Cs3KOBr2 in Immm by r2SCAN+rVV10 => DOS effective mass md* of the conduction band 0.41 m_0, conduction band effective density of states Nc at room temperature 6.5e+18 cm^-3, energy separation to the next conduction band 0.75 eV, effective hole mass 1.0 m_0, hole density-of-states effective mass 4.3 m_0, effective valence band density of states (300 K) 2.3e+20 cm^-3
SrCaY4S8 in R3m by r2SCAN+rVV10 => elastic stiffness C11 87.7 GPa, elastic stiffness C12 48.8 GPa, elastic stiffness C13 46.5 GPa, elastic stiffness C33 95.1 GPa, elastic stiffness C44 11.5 GPa, elastic stiffness C14 6.1 GPa
C7H12Cl3NO4S in P-1 by r2SCAN+rVV10 => formation energy relative to the convex hull 217 meV/atom, cohesion energy 4.23 eV per atom, D_calc 1.69 g/cm³
Ru2ZnSb in Fm-3m by DFT-r2SCAN => G-modulus 100 GPa, elastic modulus 260 GPa, Poisson's ratio (μ) 0.29, D_calc 10.9 g/cm³, K 211 GPa, AU 0.01
La3Zn7Ga4 in C2/m by DFT-r2SCAN => g(EF) 0.27 per eV per atom
Ag4IBr2Cl in I-42m by r2SCAN+rVV10 => DOS effective mass md* of the conduction band 0.24 m_0, conduction band effective density of states Nc at room temperature 3e+18 cm^-3, energy separation to the next conduction band 2.84 eV, effective hole mass 1.3 m_0, hole density-of-states effective mass 2.4 m_0, effective valence band density of states (300 K) 9.1e+19 cm^-3
SrLa2Rh in R3m by DFT-r2SCAN => formation energy per atom -0.45 eV per atom
Y5CuS4 in C2/m by DFT-r2SCAN => N_4d(EF) of Y in states/(eV·Y atom) 0.64, N_3d(EF) of Cu in states/(eV·Cu atom) 0.085, N_3p(EF) of S in states/(eV·S atom) 0.075
Sr3PtBi3 in C2/m by r2SCAN+rVV10 => nearest-neighbour bond length d(Pt–Bi) 2.75 angstrom, shortest Bi–Bi bond length 3.18 angstrom, nearest-neighbour bond length d(Sr–Bi) 3.29 angstrom, nearest-neighbour bond length d(Sr–Pt) 3.41 angstrom
Rb2CuHgF6 in I4/mmm by r2SCAN shifted to the HSE06 gap => photon energy at which the direct absorption coefficient reaches 1 μm⁻¹ 3.66 eV, computed absorption onset energy minus bandgap 0.05 eV, photon energy at which the direct absorption coefficient reaches 10 μm⁻¹ 3.77 eV, direct contribution to the absorption coefficient at 589 nm 0.00 per μm, ideal solar conversion efficiency of a 0.5 micron thick PV cell without phonon-assisted absorption 0.7 %
Ho6Ni2Sn in Immm by DFT-r2SCAN => imaginary part of the interband dielectric function at 3 eV 12, imaginary part of the interband dielectric function at 5 eV 5.9
Ba3CoO4 in C2/c by DFT-HSE06 => computed E_gap 3.40 eV
Ba3Fe2MoO9 in P-3m1 by DFT-HSE06 => computed E_gap 3.27 eV
Ag6Au5In in Immm by DFT-r2SCAN => plasma energy ħω_p 7.70 eV, rms electron group velocity at EF 12.4 ×10⁵ m/s, ρ0 × λ 10.5 ×10⁻¹⁶ Ω m², minimum plasma frequency 6.96 eV, plasma frequency along the direction where it is highest 8.09 eV, electrical resistivity times electron mean free path (ρ·λ) for transport along the best axis 9.71 ×10⁻¹⁶ Ω m²
HoMnGe in Pnma by DFT-r2SCAN => principal component of the electric field gradient at the manganese site 1.70 ×10²¹ V/m², asymmetry parameter of the electric field gradient at Mn 0.58, size of the Mn NMR quadrupolar coupling CQ 13.6 MHz, highest zero-field quadrupole resonance frequency of the Mn nuclei 3.86 MHz, principal component of the electric field gradient at the germanium site 5.09 ×10²¹ V/m², asymmetry parameter of the electric field gradient at Ge 0.24
RuVCl6 in P31m by r2SCAN+U+rVV10 => magnetization M 0.12 Bohr magnetons per atom
Cu3SbS2 in C2/m by DFT-r2SCAN => reflectance at a wavelength of 450 nm 33 %, reflectance at a wavelength of 550 nm 37 %, reflectance at a wavelength of 633 nm 40 %, reflectance at a wavelength of 650 nm 41 %
Rh3BiH in Pm-3m by DFT-r2SCAN => g(EF) 0.61 per eV per atom
Nb14MoIr in P4/mmm by DFT-r2SCAN => formation energy per atom -0.14 eV per atom
Er2Zn(SO4)2(TeO3)2 in P-1 by DFT-r2SCAN => electron effective mass along an axis tilted 5 degrees from [11−1] 1.2 m_0, electron effective mass along an axis tilted 24 degrees from [1−11] 4.8 m_0, electron effective mass along an axis tilted 4 degrees from [1−1−1] 15 m_0
Rb3Ba2PaO6 in C2/m by DFT-r2SCAN => mean Bader effective charge QB of Rb 0.81 e, mean Bader effective charge QB of Ba 1.52 e, mean Bader effective charge QB of Pa 2.84 e, mean Bader effective charge QB of O -1.38 e
Na2Ag2HfSe4 in C2/m by r2SCAN shifted to the HSE06 gap => refractive index along c* at a wavelength of 589 nm 2.80, refractive index at 589 nm for light polarized along b 3.04, real part of the refractive index for E ∥ a at 589 nm 3.54
NaMn2CrF8 in Cmmm by r2SCAN+U => saturation magnetization 0.99 T
CrNpF6 in C2/m by r2SCAN+U => nearest-neighbour bond length d(Cr–F) 1.91 angstrom, nearest-neighbour bond length d(Np–F) 2.32 angstrom
C20H22Cl2CuN2O2 in P-1 by r2SCAN+rVV10 => VBM offset between the two spin channels 0.08 eV, conduction band edge splitting ΔEc between spin channels 0.55 eV
FeSnSbO6 in P42nm by r2SCAN+U shifted to the HSE06 gap => photon energy at which the direct absorption coefficient reaches 1 μm⁻¹ 3.94 eV, computed absorption onset energy minus bandgap 0.34 eV, photon energy at which the direct absorption coefficient reaches 10 μm⁻¹ 4.17 eV, direct contribution to the absorption coefficient at 589 nm 0.00 per μm, ideal solar conversion efficiency of a 0.5 micron thick PV cell without phonon-assisted absorption 0.1 %
SrP8N14 in Cmcm by DFT-r2SCAN => phosphorus 3p occupation number per atom 1.5, centre of gravity of the occupied P 3p states with respect to the top of the valence band -7.12 eV, nitrogen 2p occupation number per atom 4.4, centre of gravity of the occupied N 2p states with respect to the top of the valence band -3.75 eV
La5Ag3 in P4/mmm by DFT-r2SCAN => g(EF) 0.99 per eV per atom
FrGdGeS4 in P212121 by r2SCAN+rVV10 => formation energy relative to the convex hull 0.0 meV/atom, D_calc 4.93 g/cm³, formation enthalpy with spin-orbit coupling -1.478 eV per atom
CsLi2SeBr in I4mm by DFT-HSE06 => computed min. direct gap 4.27 eV, computed energy gap including spin-orbit interaction 4.15 eV
C13H9BCl3N in P-1 by r2SCAN+rVV10 => average Bader volume per C atom 10.5 Å^3, average Bader volume per H atom 6.4 Å^3, average Bader volume per B atom 2.2 Å^3, average Bader volume per N atom 11.9 Å^3, average Bader volume per Cl atom 30.5 Å^3
Ca6PdAg in I4/mmm by DFT-r2SCAN => ε1 at 633 nm -9.9, ε″(633 nm) 5.2